According to PBEsol, RuRhAl₂ (Fm3̄m, #225) has an E_form of -0.9 eV/atom. At the r2SCAN+U level, Ni₄CoO₈ (R3̄m, #166) shows an E_form of -0.9 eV/atom. At the rev-vdW-DF2 level, Si₂CS₂ (I4̄m2, #119) shows an E_form of -0.4 eV/atom. According to r2SCAN+U, tetragonal lanthanum vanadate (I4₁/amd, #141) has an E_form of -3.2 eV/atom. At the rev-vdW-DF2 level, Be₂B₃C₂N₇ (P1, #1) shows an E_form of -0.9 eV/atom. According to PBEsol, Ca₄In₂N (I4₁/amd, #141) has an E_form of -0.7 eV/atom. According to r2SCAN, CrFeB₈ (P2₁2₁2, #18) has an E_form of -0.2 eV/atom. At the r2SCAN+rVV10 level, TlCdAsSe₃ (Pmn2₁, #31) shows an E_form of -0.4 eV/atom. According to r2SCAN, LiTi₄N₄ (I4/m, #87) has an E_form of -1.7 eV/atom. At the HSE06 level, HgIn₂SnP₄ (I4̄2m, #121) shows an E_form of -0.2 eV/atom. According to r2SCAN, BaHf₂Sn₄ (I4/mmm, #139) has an E_form of -0.3 eV/atom. According to r2SCAN, MgNiBe₄ (F4̄3m, #216) has an E_form of -0.2 eV/atom.